Calculations on atokite (Pd3Sn) ((110) in-plane biaxial strain of +2%) with MACE-MPA-0 (machine-learned potential) yield an E(ε) − E(0) of 9.855 meV atom⁻¹ and a ⟨σ∥⟩ (tension positive) of 4.676 GPa.
Calculations on CoPt2Ni (space group #10) with DFT-r2SCAN yield a net magnetic moment μ of 0.85 Bohr magnetons per atom.
In experiments on unstrained WCo3 (DO19, P63/mmc), a = 5.12, c = 4.12 Å. Calculations on χ-WCo3 ((10-10) in-plane biaxial strain of -3%) with DFT-r2SCAN yield a lattice parameter c of 3.986 Å, a theoretical density of 13.70 g/cc, an average nearest-neighbour interatomic distance of 2.423 Å, a shortest W–neighbor distance in the first coordination shell of 2.452 Å, a longest W bond length in the first coordination shell of 2.556 Å and a perpendicular strain ε⊥ along the (10-10) normal of 2.295 %.
With GAM, we obtain for IrNiSi (space group #131) a bulk elastic modulus of 211 GPa.
Calculations on Mn4GaAl (space group Cmmm) (-3.6% biaxial strain in the (001) plane, other dimensions held) with DFT-PBEsol yield an electronic density of states near the Fermi level (within about 0.2 eV) of 0.853 states/eV per atom, an E(ε) − E(0) of 55.10 meV atom⁻¹ and a ⟨σ∥⟩ (tension positive) of -24.12 GPa.
Calculations on Hf2RuAl3 (space group #166) with LAK yield a ΔHf of -0.66 eV atom⁻¹.
Calculations on ZnInAsSe (space group #160) ((0001) in-plane biaxial strain of +0.5%) with MACE-MPA-0 (machine-learned potential) yield a volume per atom of 27.1 A^3/atom.
With DFT-PBEsol, we obtain for NbTa2Ge2Si4 (space group C222) a θD^el of 531.8 K.